Crystal  Symmetry  Theory  Vibrational free energy (50 K) [meV/atom]  Vibrational free energy (100 K) [meV/atom]  Vibrational free energy (200 K) [meV/atom]  Vibrational free energy (298 K) [meV/atom]  Vibrational free energy (600 K) [meV/atom]  Vibrational free energy (1000 K) [meV/atom]
Ca₃Mn₂Ge₃O₁₂ garnet  I4₁/a  r²SCAN+U  70  69  61  47  -34  -195
Ba2BiVO6  Cmc21  DFT-r2SCAN  55  51  35  11  -102  -308